Calculated properties

BiSn<sub>2</sub>Cl<sub>7</sub> in C2/c, monoclinic was studied in r2SCAN+rVV10, where its average QTAIM atomic volume of Bi equals 22.4 Å3, its average QTAIM atomic volume of Sn equals 26.7 Å3 and its average QTAIM atomic volume of Cl equals 29.1 Å3. Zn<sub>2</sub>(O<sub>2</sub>)F<sub>4</sub> in Cm, monoclinic was studied in DFT-HSE06, where its calculated lowest direct bandgap equals 4.77 eV. LaRhIr<sub>2</sub>Ga<sub>4</sub> in R-3m, rhombohedral was studied in DFT-r2SCAN, where its colour parameter L* equals 76, its CIELAB a* (+ red, − green) equals -1, its b* coordinate in CIELAB colour space equals 1 and its CIELAB chroma C* equals 2. Within r2SCAN+rVV10, C<sub>8</sub>H<sub>12</sub>O<sub>4</sub> in P-1, triclinic is found to have an energy above the hull (EAH) of 156 meV per atom, a cohesion energy of 4.64 eV atom⁻¹ and a ρ of 1.47 g/cm3. Within DFT-HSE06, CaMn2PN in Cmcm is found to have a calculated bandgap of 1.21 eV. Within DFT-r2SCAN, ZrCu<sub>2</sub>Ge<sub>2</sub> in I4/mmm, tetragonal is found to have an ε<sub>2</sub> at 0.5 eV excluding the intraband (Drude) term of 57, an ε<sub>2</sub> at 0.75 eV excluding the intraband (Drude) term of 43, an ε<sub>2</sub> at 1 eV excluding the intraband (Drude) term of 35, an ε<sub>2</sub> at 1.25 eV excluding the intraband (Drude) term of 31, an ε<sub>2</sub> at 1.5 eV excluding the intraband (Drude) term of 28 and an ε<sub>2</sub> at 2 eV excluding the intraband (Drude) term of 20. Within r2SCAN + spin-orbit coupling, HfOSe in P2<sub>1</sub>3, cubic is found to have a spin-orbit split-off energy of 0.46 eV, a valence-band spin splitting Δ<sub>v</sub> of 0.00 meV and a CB spin splitting of 87 meV. Pd<sub>2</sub>Cu<sub>2</sub>P in Ccc2, orthorhombic was studied in DFT-r2SCAN, where its Pd-4d N(E<sub>F</sub>) per eV per Pd atom equals 0.29, its Cu-3d N(E<sub>F</sub>) per eV per Cu atom equals 0.15 and its P-3p N(E<sub>F</sub>) per eV per P atom equals 0.51. Within DFT-HSE06, Ca<sub>2</sub>Fe<sub>2</sub>N<sub>3</sub> in C2/m, monoclinic is found to have a calculated bandgap of 1.40 eV. Ca<sub>2</sub>Mg<sub>15</sub>In<sub>2</sub> in R-3m, rhombohedral was studied in DFT-r2SCAN, where its ε<sub>2</sub> at 3 eV excluding the intraband (Drude) term equals 4.9 and its ε<sub>2</sub> at 5 eV excluding the intraband (Drude) term equals 1.3. Rb<sub>3</sub>SbSe<sub>3</sub> in P2<sub>1</sub>3, cubic was studied in r2SCAN+rVV10, where its G equals 7.7 GPa, its tensile modulus equals 19.7 GPa, its negative ratio of transverse to axial strain equals 0.28, its ρ equals 3.97 g/cm3, its B equals 14.7 GPa and its elastic anisotropy (universal index) equals 0.03. HoTi<sub>2</sub>Ga<sub>4</sub> in I4/mmm, tetragonal was studied in DFT-r2SCAN, where its average QTAIM atomic volume of Ho equals 16.6 Å3, its average QTAIM atomic volume of Ti equals 12.3 Å3 and its average QTAIM atomic volume of Ga equals 20.3 Å3. La<sub>2</sub>HgO<sub>2</sub>S<sub>2</sub> in P4<sub>2</sub>/nmc, tetragonal was studied in DFT-HSE06, where its calculated bandgap equals 2.64 eV. KZnAs in P6<sub>3</sub>/mmc, hexagonal was studied in r2SCAN+rVV10, where its mean Bader charge on potassium atoms equals 0.76 e, its mean Bader charge on zinc atoms equals 0.36 e and its mean Bader charge on arsenic atoms equals -1.13 e. Within r2SCAN+U, Na2UTaO6 in P4mm is found to have a total magnetic moment per atom of 0.00 μB per atom. Lu<sub>7</sub>Te in Cmcm, orthorhombic was studied in DFT-r2SCAN, where its closest Lu–Te contact distance equals 3.08 Å and its first-neighbor distance r(Lu–Lu) equals 3.23 Å.